First-principles data

MoNbTi₂Se₈ in Cm, no. 8, neutral missing Se atom (v_Se) (site 7 of 8), simulation box of 24 atoms by r2SCAN+rVV10 => total spin magnetic moment of the cell 0.001 Bohr magnetons
Ti₂ScLiO₆ in Pmc2₁, no. 26, Mg on the Li site (Mg_Li), substituted fraction x = 1/4 by DFT (r2SCAN) => total spin magnetic moment of the cell 1 Bohr magnetons, maximum local spin moment 0.138 Bohr magnetons
Lu₂Si₂O₇ in P4₁2₁2, no. 92, neutral missing Si atom (v_Si), simulation box of 44 atoms by AM05 => total spin magnetic moment of the cell 1.999 Bohr magnetons, maximum local spin moment 0.720 Bohr magnetons
YbMnSb2 in P4/nmm, Fe substituting for Mn, 1 in 8 by hybrid DFT (HSE06) (remark: doubtful: the pseudopotential, basis or grid may have caused an error; 4f moments left out) => total spin magnetic moment of the cell 3.25 Bohr magnetons, maximum local spin moment 4.267 Bohr magnetons